Simulation summary

Within DFT (r2SCAN), Cs$_3$Ag$_2$PdF$_9$ in P$\bar{3}$m1, #164 is found to have an electron effective mass of 0.94 m_0. AgAlGe$_2$O$_6$ in C2/c, #15 was studied in DFT (r2SCAN), where its electron effective mass equals 0.42 m_0. Within DFT (r2SCAN), KCd$_2$RhF$_8$ in P2/m, #10 is found to have an electron effective mass of 1.70 m_0. Within r²SCAN+rVV10, KZnScCl$_6$ in P$\bar{3}$1c, #163 is found to have an electron effective mass of 4.10 m_0. Within r²SCAN+rVV10, LiCaBi in P$\bar{6}$2m, #189 is found to have an electron effective mass of 0.24 m_0. Within r²SCAN+U, BaGaWO$_5$ in C2/c, #15 is found to have an electron effective mass of 2.80 m_0. Rb$_2$KPb$_2$F$_7$ in C2/m, #12 was studied in DFT (r2SCAN), where its electron effective mass equals 0.72 m_0. Within r²SCAN+rVV10, SbSI in Pnma, #62 is found to have an electron effective mass of 0.50 m_0. V$_3$O$_4$F$_2$ in Pc, #7 was studied in r²SCAN+U, where its electron effective mass equals 3.00 m_0. Within DFT (r2SCAN), KSr2IrH8 in P-3m1 is found to have an electron effective mass of 1.30 m_0. Within DFT (r2SCAN), ErWB$_4$ in Pbam, #55 is found to have an electron effective mass of 0.51 m_0. Cs$_2$ThU$_3$O$_{12}$ in R$\bar{3}$m, #166 was studied in DFT (r2SCAN), where its electron effective mass equals 20.00 m_0.